AgMo$_4$ (space group I4/m, tetragonal) by r2SCAN+SOC → density of electronic states g(E) within roughly 0.2 eV on either side of the Fermi level 0.898 states/eV per atom
Cu2InAlSe4 (space group C2) by HSE06 → computed band-gap energy 1.51 eV
Sc2Au2Zn3 (space group C2/m), +2.4% biaxial strain in the (100) plane by PBEsol → density of electronic states g(E) within roughly 0.2 eV on either side of the Fermi level 0.480 states/eV per atom, strain energy per atom 8.039 meV per atom, average in-plane stress (σ$_{xx}$ + σ$_{yy}$)/2 (tensile > 0) 3.207 GPa
Ga$_2$In$_2$SSe$_5$ (space group P$\bar{3}$m1, trigonal) by PBEsol+D3 (remark: doubtful: it includes the strain energy of another functional's geometry) → E$_{form}$ -0.48 eV/atom
rock-salt SnAs (space group Fm-3m) by HSE06 (remark: without LO-TO splitting) → highest optical phonon frequency at Γ 80 1/cm
CdLa$_2$Mg$_4$Pt (space group Amm2, orthorhombic) by HSE06 (remark: without LO-TO splitting) → highest optical phonon frequency at Γ 265 1/cm
Cu$_3$Rh$_2$ (space group R$\bar{3}$m, rhombohedral) by PBEsol (remark: without LO-TO splitting) → highest optical phonon frequency at Γ 259 1/cm
PbGe14Si (space group P3m1), at 3 GPa by r2SCAN → a 3.986 Å, c lattice constant 26.40 Å, theoretical density 5.723 g/cm^3, ⟨d$_{NN}$⟩ 2.432 Å, d$_{min}$(Pb–first shell) 2.592 Å, maximum first-shell Pb–neighbour separation r$_{max}$ 2.686 Å
AlGaMn$_4$N$_2$ (space group P$\bar{6}$m2, hexagonal) by PBEsol → magnetic moment per atom 0.77 Bohr magnetons per atom
Nb$_3$S$_8$Ta (space group Imm2, orthorhombic), at 4.5 GPa by optB88-vdW → density of electronic states g(E) within roughly 0.4 eV on either side of the Fermi level 0.683 states/eV per atom
Nb2SbO7F (space group Cmmm), +1.5% biaxial strain in the (001) plane by PBEsol → orientationally averaged effective hole mass (harmonic average) 2.294 mₑ, strain energy per atom 8.422 meV per atom, average in-plane stress (σ$_{xx}$ + σ$_{yy}$)/2 (tensile > 0) 7.694 GPa
GaIn$_3$O$_{12}$Y$_4$ (space group P$\bar{1}$, triclinic) by PBEsol → E$_{form}$ -2.68 eV/atom
AgTi (space group Imma, orthorhombic) by HSE06 (remark: doubtful: it includes the strain energy of another functional's geometry) → energy relative to the R$\bar{3}$m ordering -106.6 meV per atom
CdSSeZn (space group Pmm2, orthorhombic) by PBEsol → volume 23.5 Å³/atom
C$_2$Hf$_2$Mo$_3$Ti (space group P3m1, trigonal) by PBEsol → theoretical density 10.19 g/cm^3, ⟨d$_{NN}$⟩ 2.335 Å, a 3.038 Å, c lattice constant 14.61 Å, average Mo-site bond length (3 nearest neighbors) 2.106 Å
CsF$_6$KRh (space group P3m1, trigonal), +4.5% shear strain between [0001] and [1-100] by r2SCAN → highest spin magnetic moment among all atomic sites 0.749 Bohr magnetons, strain energy per atom 1.189 meV per atom, shear stress σ$_s$ 0.487 GPa